1. amorphous SiO2 with 4.1 OH per nm², reaction O-H* + Si2H6 → O-SiH2(SiH3)* + H2 (first ligand exchange), 1.45 nm² cell: r2SCAN+rVV10 (remark: one patch of a glass that a learned potential made) transition-state ν_imag (lower bound) 919 1/cm